DFT results

r2SCAN+rVV10 gives diamond(111), with one H on each top C atom, after adsorbing 4.6 H per nm² (lateral cell area of 0.88 nm²) (remark: a rebuilt layer, which a real surface needn't reach) a mean Bader charge before the modification, lifted surface C bonded to 1 H of the added atoms of 0.02 e, an average Bader charge after modification on lifted surface C bonded to 1 added H of -0.06 e, a mean interatomic distance r(C–C) in the intact back bonds before the surface is modified, for a lifted surface C that goes on to bind 1 added H of 1.532 Å and a mean C–C back-bond length after modification (intact bonds, lifted surface C bound to 1 added H) of 1.338 Å.
r2SCAN+rVV10 predicts that Si(100)-p(2×2) + 6.8 HCl/nm², adsorbed on the bare buckled-dimer surface (lateral cell area of 1.18 nm²) (remark: a rebuilt layer, which a real surface needn't reach) has a mean Bader charge before the modification, lifted surface Si bonded to 3 Cl of the added atoms of -0.35 e.
r2SCAN+rVV10 predicts that originally bare GaN(10-10) in which 6.1 N per nm² were replaced by 3 F apiece (lateral cell area of 0.99 nm²) (remark: a rebuilt layer, which a real surface needn't reach) has an average Bader charge, before surface modification, on surface Ga atoms that receive 1 added F of 1.63 e, a mean QTAIM (Bader) atomic charge of surface Ga in the modified surface, 1 added F attached of 1.75 e, a d_bb(Ga–N), mean over intact back bonds, before modification, surface Ga bonded to 1 added F of 1.920 Å and a mean interatomic distance along intact Ga–N back bonds in the modified surface, for surface Ga binding 1 added F of 1.911 Å.
r2SCAN+rVV10 predicts that initially bare α-Al2O3(0001), after replacing 7.3 O per nm² by S (lateral cell area of 1.37 nm²) (remark: a rebuilt layer, which a real surface needn't reach) has a mean Bader charge before the modification, lifted surface Al bonded to 3 S of the added atoms of 2.57 e, an average Bader charge after modification on lifted surface Al bonded to 3 added S of 2.42 e, an average length on the unmodified surface of the back bonds to O that stay intact, for surface Al later lifted and bonded to 3 added S of 1.687 Å and an Al–O bond length following modification, averaged over the intact back bonds of raised surface Al bonded to 3 added S of 1.775 Å.
r2SCAN+rVV10 gives initially bare rutile GeO2(110), after adsorbing 5.6 HCl per nm² (1.07 nm² cell) (remark: sensitive to the slab's thickness) an average Bader charge, before surface modification, on surface O atoms that receive 1 added H of -1.23 e, a mean QTAIM (Bader) atomic charge of surface O in the modified surface, 1 added H attached of -1.25 e, a d_bb(O–Ge), mean over intact back bonds, before modification, surface O bonded to 1 added H of 1.787 Å and a mean interatomic distance along intact O–Ge back bonds in the modified surface, for surface O binding 1 added H of 1.916 Å.
r2SCAN+rVV10 gives amorphous InGaZnO4 with 6.0 oxygen atoms per nm² of its clean surface exchanged for chlorine at 2 Cl per O (lateral cell area of 1.16 nm²) (remark: a rebuilt layer, which a real surface needn't reach; one patch of a glass that a learned potential made) a mean Bader charge before the modification, lifted surface Ga bonded to 4 Cl of the added atoms of 1.89 e and an average Bader charge after modification on lifted surface Ga bonded to 4 added Cl of 1.65 e.
r2SCAN+rVV10 gives a rearranged form of bare C54-TiSi2(001), after adsorbing 7.7 Cl per nm² (lateral cell area of 1.57 nm²) (remark: a rebuilt layer, which a real surface needn't reach) an average Bader charge, before surface modification, on surface Si atoms that receive 1 added Cl of -0.69 e and a mean QTAIM (Bader) atomic charge of surface Si in the modified surface, 1 added Cl attached of 0.05 e.
r2SCAN+rVV10 predicts that S/Nb(110) with 6.5 S atoms nm⁻² adsorbed on the originally clean surface (lateral cell area of 0.92 nm²) has an average Bader charge, before surface modification, on surface Nb atoms that receive 2 added S of -0.10 e, a mean QTAIM (Bader) atomic charge of surface Nb in the modified surface, 2 added S attached of 0.51 e, a starting mean length of the surviving Nb–Nb back bonds at surface Nb to which 2 added S will be bonded of 2.827 Å and a mean interatomic distance along intact Nb–Nb back bonds in the modified surface, for surface Nb binding 2 added S of 2.870 Å.